Within vdW-DF3-opt2, IrNb (P4/mmm) (-0.8% biaxial strain in the (100) plane) is found to have a calculated band-gap energy of 0.00 eV. Experimentally, unstrained IrNb (phase not stated) has a band gap of 0 eV (a metal, no gap).
Within PET-OMat-S (machine-learned potential), Ir2ZnGe (Fm-3m) is found to have a compression modulus of 209 GPa.
Within PET-MAD-S 1.6 (machine-learned potential), PtV5C2 (Immm) is found to have a Hill-averaged shear modulus GH of 101.2 GPa, a VRH-averaged elastic modulus E of 265.4 GPa, a polycrystalline Poisson's ratio ν (Hill average) of 0.311, a longitudinal sound velocity vl (polycrystalline) of 6.552 km s⁻¹, a S-wave velocity of the polycrystalline material of 3.431 km s⁻¹ and a θD from elastic constants of 507.1 K.
Pd3Ni (Cmmm) was studied in HSE, where its calculated band-gap energy equals 0.00 eV.
Within r²SCAN, Pt3V4Ti (Cmmm) is found to have a calculated band-gap energy of 0.00 eV.
Within GGA-PBEsol, Mg4Au4Pt (I4/mmm) (on the lattice of PtAu4Ag4) is found to have an electronic density of states near the Fermi level (within about 0.2 eV) of 0.367 states/eV per atom.
Y4SrTe5 (R-3m) was studied in LDA (remark: doubtful), where its electronic density of states near the Fermi level (within about 0.2 eV) equals 0.422 states/eV per atom.
Within SevenNet-l3i5 (machine-learned potential), Ge2Te3 (P1) is found to have a ΔHf of 0.02 eV/atom.
ReTa3S6Se2 (Imm2) was studied in LDA (remark: doubtful: it includes the strain energy of another functional's geometry), where its ΔHf equals -1.05 eV/atom.
Within PET-OMat-S (machine-learned potential), Cu21AuIr2 (P2/m) is found to have a Hill-averaged shear modulus GH of 48.84 GPa, a VRH-averaged elastic modulus E of 132.4 GPa, a polycrystalline Poisson's ratio ν (Hill average) of 0.355, a longitudinal sound velocity vl (polycrystalline) of 4.509 km s⁻¹, a S-wave velocity of the polycrystalline material of 2.137 km s⁻¹ and a θD from elastic constants of 309.3 K.
ordered W0.75Mo0.25SeTe (Cm) was studied in MACE-MPA-0+D3(BJ) (machine-learned potential), where its Hill-averaged shear modulus GH equals 29.62 GPa, its VRH-averaged elastic modulus E equals 75.97 GPa and its polycrystalline Poisson's ratio ν (Hill average) equals 0.282.
Au2NiIn (I4/mmm) was studied in HSE, where its compression modulus equals 139 GPa.
Bi3In3Se7S (R3m) (+0.75% biaxial strain in the (11-20) plane) was studied in r²SCAN, where its cell volume per atom equals 30.3 Å3/atom.
In2ZnGeO6 (R3) (-2.4% uniaxial strain along [0001]) was studied in HSE, where its cell volume per atom equals 11.1 Å3/atom.
IrTa (Pmma) was studied in r²SCAN, where its electronic density of states near the Fermi level (within about 0.4 eV) equals 0.726 states/eV per atom.
Within LDA, Sn2MnSe3S3 (Cm) (+0.5% biaxial strain in the (001) plane) is found to have a largest atomic spin magnetic moment of 2.981 μ_B.
Within GGA-PBEsol, an isolated sheet of Sn2TiSe6 (+4% biaxial strain in its plane) is found to have an electron affinity of 5.77 eV.
Au2Sr (P6/mmm) was studied in PET-OMat-S (machine-learned potential), where its ΔHf equals -0.75 eV/atom.
FeLiNa2H6 (P-3m1) was studied in PBEsol+DMFT, where its long-time d-shell moment in the paramagnet (maximum over sites) equals 1.122 μ_B and its maximum instantaneous local moment of a d shell equals 1.611 μ_B.
Ba2Ni2Pd2Sb3 (I-4m2) (on the lattice of Ba2Pt2Pd2Sb3) was studied in GGA-PBEsol, where its single-crystal elastic constant C33 equals 94.05 GPa, its single-crystal elastic constant C44 equals 28.91 GPa, its polycrystalline Poisson's ratio ν (Hill average) equals 0.296, its longitudinal sound velocity vl (polycrystalline) equals 3.627 km s⁻¹, its S-wave velocity of the polycrystalline material equals 1.951 km s⁻¹ and its θD from elastic constants equals 222.4 K.
TaNbVO6 (P42nm) was studied in SevenNet-l3i5 (machine-learned potential) (remark: not the ground state), where its single-crystal elastic constant C44 equals 61.25 GPa, its polycrystalline Poisson's ratio ν (Hill average) equals 0.335, its longitudinal sound velocity vl (polycrystalline) equals 6.661 km s⁻¹, its S-wave velocity of the polycrystalline material equals 3.316 km s⁻¹ and its θD from elastic constants equals 482.8 K.
Al5CuAgIr (P3m1) was studied in r²SCAN, where its cell length a equals 4.261 angstrom, its lattice constant c equals 7.914 angstrom, its crystallographic density Dx equals 6.653 g/cm3 and its mean nearest-neighbor separation equals 2.506 angstrom.
Within LDA (VWN), ZrTa2Fe3 (P4/mmm) (+2.4% biaxial strain in the (001) plane) is found to have a net magnetization of 0.31 μB per atom.
C6H7ClO3 (P1) was studied in HSE06+D3, where its calculated band-gap energy equals 6.68 eV.
Within HSEsol, AuPt (Cmmm) is found to have an electronic density of states near the Fermi level (within about 0.4 eV) of 0.409 states/eV per atom.
Within GW (G₀W₀@r²SCAN), GaAgSO (C2) (remark: doubtful: a label or description may not fit the structure that was computed) is found to have a median energy of optical transitions of 7.318 eV.
CdAu2GeSe4 (Amm2) was studied in MACE-MPA-0 (machine-learned potential), where its ΔHf equals -0.17 eV/atom.
Within PET-OMat-S (machine-learned potential), L21 AlCo2Nb (-0.5% uniaxial strain along [001]) is found to have a cell volume per atom of 13.3 Å3/atom.
ordered ZrSiTe0.5Se0.25S0.25 (Imm2) was studied in MACE-MPA-0 (machine-learned potential), where its cell volume per atom equals 20.9 Å3/atom.
Within MACE-MPA-0 (machine-learned potential), AuRbS2 (Cmcm) (remark: doubtful: it relaxed to a cell whose proportions differ from the given one's by over 8%) is found to have a cell volume per atom of 35.7 Å3/atom.
Within MACE-MPA-0 (machine-learned potential), BaMn2As2 (barium manganese arsenide) (I4/mmm) is found to have a cell volume per atom of 20.5 Å3/atom.
WCo3CuAl3 (P4mm) was studied in MACE-MPA-0 (machine-learned potential), where its Hill-averaged shear modulus GH equals 41.22 GPa, its VRH-averaged elastic modulus E equals 114.5 GPa, its single-crystal elastic constant C11 equals 188.2 GPa, its single-crystal elastic constant C12 equals 183.7 GPa, its single-crystal elastic constant C13 equals 154.2 GPa and its single-crystal elastic constant C33 equals 189.1 GPa.